{"compound": "Tl3TiF6", "space_group": "Immm", "method": "r2SCAN+U", "energy of formation [eV/atom]": -2.63}
{"compound": "Rb4NbSbCl12", "space_group": "P4/mmm", "method": "r2SCAN+rVV10", "energy of formation [eV/atom]": -1.84}